Simulation summary

According to DFT-LDA, a neutral Ag interstitial (Ag_i) in hexagonal Ag6 Au1 Pd1 (space group P-6m2) (24-atom simulation cell, with respect to the elemental phases) (remark: doubtful: it includes the strain energy of another functional's geometry) has a formation enthalpy of 1.66 eV.
According to r²SCAN, a neutral Rh interstitial (Rh_i) in trigonal Ir1 Pt1 Rh1 Y3 Zn3 (space group P3) (27-atom simulation cell, with respect to the elemental phases) has a formation enthalpy of 1.33 eV.
According to GGA-PBEsol, a neutral Ta-on-Fe antisite (TaFe) in cubic Fe4 Hf1 Ta1 (space group F-43m) (24-atom simulation cell, with respect to the elemental phases) has a formation enthalpy of 0.86 eV.
At the HSE level, a neutral C interstitial in Ca8AuBi5 (space group I-4) (28-atom cell, from the pure elements) (remark: doubtful: it includes the strain energy of another functional's geometry) shows a formation enthalpy of 3.47 eV.